Calculated properties

Crystal; Space group; Theory; Result
C2H3CuN4; P21/c, No. 14; r2SCAN+rVV10; "a-axis electron effective mass 1.9 m₀; electron effective mass me* along the b direction 3.8 m₀; conduction-band effective mass normal to the (001) plane 8.4 m₀"
La2PdGe2; C2/m, No. 12; DFT-r2SCAN; "400–700 nm absorption cross section per volume of a sphere in water in the small-particle limit 15 μm²/μm³; 700–1350 nm absorption cross section per volume of a sphere in water in the small-particle limit 5.3 μm²/μm³"
La6Mg5Al; Cmmm, No. 65; DFT-r2SCAN; calculated E_gap 0.0 eV
VFe2Pd8; C2/m, No. 12; DFT-r2SCAN; "magnetization 0.43 T; spin polarization P at the Fermi energy -59 %"
YScP; I4/mmm, No. 139; DFT-r2SCAN; "spectral position of the reflectivity minimum 480 nm; minimum reflectance of the dip 32 %"
YRhGa6; P4/mmm, No. 123; DFT-r2SCAN; ρλ figure of merit along the worst transport axis 19.0 ×10⁻¹⁶ Ω m²
Hf2MnIr; Fm-3m, No. 225; DFT-r2SCAN; "Hf–Ir nearest-neighbor distance 2.78 Å; Hf–Mn nearest-neighbor distance 2.78 Å"
NbIn; I4/mmm, No. 139; DFT-r2SCAN; "unscreened Drude plasma energy 3.50 eV; smallest eigenvalue of the unscreened plasma frequency tensor 2.84 eV; lowest plasmon energy 14.41 eV; solar absorptance of an opaque sample 45 %; T_lum (film thickness 10 nm) 18 %; bandwidth of hyperbolic dispersion 0.00 eV"
Mg8AuZn2; C2/m, No. 12; DFT-r2SCAN; "bandwidth of hyperbolic dispersion 0.00 eV; ⟨ε2^inter⟩ (800–2500 nm) 52"
Cs2AgNbS4; Fddd, No. 70; r2SCAN with spin–orbit coupling; r2SCAN gap with SOC 2.17 eV
CrH2C4PO4; Cmce, No. 64; r2SCAN+rVV10 shifted to the HSE06 gap; "long-wavelength index of refraction 2.02; high-frequency relative permittivity 4.08; real part of the complex refractive index at 589 nm 2.12; birefringence Δn at long wavelengths 0.140; birefringence (λ = 589 nm) 0.206; Abbe number (νd) 12"
Ca2ZrIr4Ga3; P-4m2, No. 115; DFT-r2SCAN; "ε″ (interband, 3 eV) 15; ε″ (interband, 5 eV) 6.8"